Calculated properties

When isolated Mn_ad on Cu(100) (biaxial tension, ε = 1.5%) is calculated with r2SCAN+rVV10, the energy change on swapping places with a surface atom is -0.081 eV.

We ran DFT-PBEsol on a single Co adatom on Ru(0001) with Mg in a quarter of its top layer (remark: the added element's arrangement is assumed) and found that its energy change on swapping places with a surface atom is 0.711 eV.